A Hf atom (bonded to 4 Cl, and to C of the surface) of intact adsorbed HfCl4 on clean hexagonal 4H-SiC(11$\bar{2}$0) (adsorption density 0.93 nm⁻²) was studied in r2SCAN ΔSCF on r2SCAN+rVV10 geometries (remark: its lab check passed, but had no case like this; its calibration, in a metal, may not carry over; less sure, as electrons probably drifted into a level that the hole pulls down; less sure for a transition metal in a compound), where its Hf 4f7/2 core-level binding energy (CLBE, from the surface's pre-adsorption vacuum level, aligned to one measured peak) equals 22.63 eV.
Within r2SCAN ΔSCF on r2SCAN+rVV10 geometries, a Hf atom (in C4H13HfN2O; bonded to O and 2 N, and to 3 O of the surface) of the adsorbed product of the step O-Hf(NMe2)3* + H2O → O-Hf(NMe2)2(OH)* + HNMe2 (earlier: Hf(NMe2)4 binds at O-H and loses NMe2 as HNMe2) on hydroxyl-covered hexagonal La$_2$O$_3$(0001) bearing 10.0 OH groups per square nanometer (adsorption density 0.83 nm⁻²) (remark: its lab check passed, but had no case like this; one of several forms of this termination; the surface is metastable, as it has a lower form; its calibration, in a metal, may not carry over; the product may have lower forms; a little less sure, as it converged slowly; less sure for a transition metal in a compound) is found to have a Hf 4f7/2 core-level binding energy (CLBE, from the surface's pre-adsorption vacuum level, aligned to one measured peak) of 18.88 eV.
A surface Hf atom (bonded to 4 O and 2 F, and to Br of the adsorbate; 1.1 Å below the adsorbate-free surface's top heavy atom) beside intact adsorbed HBr on surface-fluorinated monoclinic HfO$_2$(001) bearing 7.6 bridging fluorine atoms per square nanometer (adsorption density 0.95 nm⁻²) was studied in PBEsol ΔSCF on r2SCAN+rVV10 geometries (remark: its lab check passed, but had no case like this; one of several forms of this termination; the surface is metastable, as it has a lower form; its calibration, in a metal, may not carry over; at best metastable, as a reacted form is lower; less sure for a transition metal in a compound), where its Hf 4f7/2 core-level binding energy (CLBE, from the surface's pre-adsorption vacuum level, aligned to one measured peak) equals 22.34 eV.
Within HSE06 ΔSCF on r2SCAN+rVV10 geometries, a Hf atom (bonded to 4 F, and to F of the surface) of intact adsorbed HfF4 on β-Si3N4(0001) with 6.0 F and 6.0 NH per nm² (coverage 0.67 per nm²) (remark: its lab check passed, but had no case like this; its calibration, in a metal, may not carry over; less sure for a transition metal in a compound) is found to have a Hf 4f7/2 core-level binding energy (CLBE, from the surface's pre-adsorption vacuum level, aligned to one measured peak) of 23.84 eV.
A Hf atom (bonded to 4 O, and to O of the surface) of intact adsorbed Hf(OtBu)4 on Ru(0001), with a quarter layer of O in hcp hollows (2×2) (coverage 0.57 per nm²) was studied in PBEsol ΔSCF on r2SCAN+rVV10 geometries (remark: its lab check passed, but had no case like this; its calibration, in a metal, may not carry over; a bond of the surface opens; less sure for a transition metal in a compound), where its Hf 4f7/2 BE (vs. E$_F$, one-point calibration to experiment) equals 15.49 eV.
A Hf atom (bonded to 4 Cl, and to O of the surface) of intact adsorbed HfCl4 on α-quartz-type SiO$_2$(10$\bar{1}$0) with a vicinal silanol density of 7.6 per nm² (adsorption density 0.76 nm⁻²) was studied in PBEsol ΔSCF on r2SCAN+rVV10 geometries (remark: its lab check passed, but had no case like this; its calibration, in a metal, may not carry over; less sure for a transition metal in a compound), where its Hf 4f7/2 core-level binding energy (CLBE, from the surface's pre-adsorption vacuum level, aligned to one measured peak) equals 22.87 eV.
A Hf atom (bonded to H, 3 N and C, and to 2 Si of the surface) of intact adsorbed HfCp(NMe2)3 on bare C54-phase TiSi$_2$(001) (adsorption density 0.64 nm⁻²) was studied in RPBE ΔSCF on r2SCAN+rVV10 geometries (remark: its lab check passed, but had no case like this; the thin slab distorts; the surface is metastable, as it has a lower form; partly dissociated, with a bond stretched by over 18%; its calibration, in a metal, may not carry over; at best metastable, as a reacted form is lower; less sure for a transition metal in a compound), where its Hf 4f7/2 BE (vs. E$_F$, one-point calibration to experiment) equals 15.17 eV.
A Hf atom (in C9H24HfN3; bonded to 3 N, and to 2 O of the surface) of reacted Hf(NEtMe)4 (split into C9H24HfN3 (on Mo and O) and C3H8N (on Mo)) on Mo(110), with half a layer of O in threefold hollows (2×1) (coverage 0.55 per nm²) was studied in r2SCAN ΔSCF on r2SCAN+rVV10 geometries (remark: its lab check passed, but had no case like this; its calibration, in a metal, may not carry over; other products may be lower; less sure for a transition metal in a compound), where its Hf 4f7/2 BE (vs. E$_F$, one-point calibration to experiment) equals 15.61 eV.